DFT results

Ta3Mn3Ir3AlTl2 [Imm2] / SevenNet-0 (machine-learned potential) / transverse wave speed c_T in a polycrystalline solid 1.381 km/s / Debye temperature from elastic wave velocities 185.1 K
rhombohedral Ga2 Ni1 Y1 [R-3m, no. 166], lattice fixed to that of YNiSi2 / r²SCAN+rVV10 / near-Fermi-level density of states (DOS, window half-width ≈ 0.2 eV) 0.441 states/eV per atom / mean carrier speed at the Fermi energy 5.374 10⁵ m/s / orientationally averaged unscreened plasma frequency 4.934 eV / in-plane Drude plasma frequency 5.640 eV / c-axis unscreened plasma energy 3.067 eV / direction-averaged ρλ 13.02 10⁻¹⁶ Ω m²
hexagonal Al3 Nb2 Pt1 [P63/mmc, no. 194], lattice fixed to that of Nb2NiAl3 / DFT-r2SCAN / electron-phonon resistivity at 300 K 13.1 micro-ohm cm
monoclinic Pt1 Si4 Ti1 Zr2 [Pm, no. 6] / DFT-r2SCAN (remark: doubtful: the average over energy may be far from the value at the Fermi level itself, and can even change the other way) / near-Fermi-level density of states (DOS, window half-width ≈ 0.2 eV) 0.374 states/eV per atom
Mg4Cu4SnSb3 [P-43m] / PET-OMAD-S (machine-learned potential) / transverse wave speed c_T in a polycrystalline solid 2.577 km/s / Debye temperature from elastic wave velocities 317.4 K
HfZrGe2O8 [Cmmm] / DFT-PBEsol / static dielectric constant 23.1
tetragonal Ni4 Ti1 [I4/m, no. 87] / r²SCAN+rVV10 / near-Fermi-level density of states (DOS, window half-width ≈ 0.4 eV) 1.196 states/eV per atom
tetragonal Au1 Rh3 Ta4 [I4/mmm, no. 139] / PET-OMat-S (machine-learned potential) / G_H 81.13 GPa / E_VRH 216.5 GPa / highest zone-center phonon frequency of the computed cell 207.2 cm^-1 / energy relative to the composition-weighted average of TaRh and TaAu in their P4/mmm forms 1.388 meV/atom / ν_VRH 0.334 / longitudinal wave velocity of the polycrystalline aggregate 4.555 km/s
NiAs-type SnCu, [0001]–[11-20] shear strain: +4.5% / DFT (LDA) / calculated band-gap energy 0.00 eV
monoclinic Ac1 K2 Sb1 Te4 [P2/m, no. 10] / DFT-r2SCAN / average volume per atom 39.0 Å³/atom
orthorhombic As1 Ga2 In2 N3 [Pmm2, no. 25] / GFN1-xTB (tight binding) / average volume per atom 16.9 Å³/atom
YScCdAg [P4mm] / PET-MAD-S 1.6 (machine-learned potential) / lowest Γ-point phonon frequency excluding acoustic modes (imaginary reported as negative) 87.40 cm^-1